{"formula": "Ba6Ga3O", "sg": "P2_1", "xc": "HSE", "largest sphere-integrated Ga moment magnitude [μB]": 0.22}
{"formula": "MgNi2H3", "sg": "Cmce", "xc": "r²SCAN", "second-order elastic constant C11 [GPa]": 187, "second-order elastic constant C12 [GPa]": 88.8, "second-order elastic constant C13 [GPa]": 74.5, "second-order elastic constant C22 [GPa]": 247, "second-order elastic constant C23 [GPa]": 95.1, "second-order elastic constant C33 [GPa]": 210}
{"formula": "Rh6ZnIn5", "sg": "Cmmm", "xc": "r²SCAN", "400–700 nm absorption cross section per volume of a sphere in water in the small-particle limit [μm²/μm³]": 18, "700–1350 nm absorption cross section per volume of a sphere in water in the small-particle limit [μm²/μm³]": 6.5}
{"formula": "TlCrP2O7", "sg": "P2_1/c", "xc": "r²SCAN+U", "conduction-band density-of-states effective mass [m₀]": 7.2, "effective density of states in the conduction band at 300 K [cm^-3]": 4.8e+20, "spacing of the two lowest conduction bands in the spin channel of the CBM [eV]": 0.00, "effective mass of holes [m₀]": 19, "density of states effective mass of holes [m₀]": 15, "effective density of states in the valence band at 300 K [cm^-3]": 1.5e+21}
{"formula": "Cr3Ti3Nb2O16", "sg": "P1", "xc": "r²SCAN+U", "theoretical minimum vertical gap between the valence and conduction bands [eV]": 0.57}
{"formula": "CaIn2P2", "sg": "R-3m", "xc": "r²SCAN+rVV10", "In quadrupolar coupling magnitude [MHz]": 195, "highest-frequency In NQR line [MHz]": 32.5, "electric field gradient V_zz at P [×10²¹ V/m²]": -2.46, "P-site field-gradient asymmetry parameter": 0.00}
{"formula": "Ca6Co2Sn7", "sg": "C2/m", "xc": "r²SCAN", "Co 3d electron count per atom (filled states)": 7.9, "barycentre of the filled part of the Co 3d band referenced to the Fermi energy [eV]": -2.06, "Sn 5s electron count per atom (filled states)": 1.6, "barycentre of the filled part of the Sn 5s band referenced to the Fermi energy [eV]": -7.28, "Sn 5p electron count per atom (filled states)": 3.5, "barycentre of the filled part of the Sn 5p band referenced to the Fermi energy [eV]": -2.15}
{"formula": "BaSrNiZn", "sg": "R3m", "xc": "r²SCAN+rVV10", "reflectance dip wavelength [nm]": 460, "reflectance at the dip [%]": 51}
{"formula": "Zr4IrC2", "sg": "Cmcm", "xc": "r²SCAN", "K_0 [GPa]": 183}
{"formula": "Ca5Cu2Sn", "sg": "I4/mcm", "xc": "r²SCAN", "mean net atomic charge of Ca from Bader analysis [e]": 1.28, "mean net atomic charge of Cu from Bader analysis [e]": -1.80, "mean net atomic charge of Sn from Bader analysis [e]": -2.79}
{"formula": "Nb6VRu", "sg": "I4/mmm", "xc": "r²SCAN", "bulk resistivity times mean free path along the axis where the product is largest [×10⁻¹⁶ Ω m²]": 15.2}
{"formula": "Ba2Gd(BO3)2Cl", "sg": "P2_1/m", "xc": "r²SCAN", "relative change in magnetic moment per unit volumetric strain, (dM/M)/(dV/V)": 0.01, "bulk modulus B [GPa]": 69.5}
{"formula": "Mg2TaAlB8", "sg": "P6/mmm", "xc": "r²SCAN", "tantalum 5d density of states at the Fermi energy per eV per tantalum atom": 0.67, "aluminum 3p density of states at the Fermi energy per eV per aluminum atom": 0.052, "boron 2p density of states at the Fermi energy per eV per boron atom": 0.12}
{"formula": "SrYAgTe3", "sg": "Cmcm", "xc": "r²SCAN+rVV10 shifted to the HSE06 gap", "theoretical onset–gap separation (E_onset − E_gap) [eV]": 0.33, "direct absorption onset at α = 10 μm⁻¹ [eV]": 2.80, "optical absorption coefficient for vertical transitions at a wavelength of 589 nm [per μm]": 1.9, "ideal solar cell efficiency for a 0.5 μm thick absorber with direct absorption only [%]": 19.2}
{"formula": "IrV3O9", "sg": "C2/c", "xc": "r²SCAN+U", "Ir 5d electron count per atom (filled states)": 6.7, "mean energy of the filled iridium 5d states measured from the valence band edge [eV]": -3.07, "V 3d electron count per atom (filled states)": 2.9, "mean energy of the filled vanadium 3d states measured from the valence band edge [eV]": -5.02, "O 2p electron count per atom (filled states)": 4.8, "mean energy of the filled oxygen 2p states measured from the valence band edge [eV]": -4.44}
{"formula": "La5In2Ge", "sg": "Pbam", "xc": "r²SCAN", "volume [A^3/atom]": 31.8}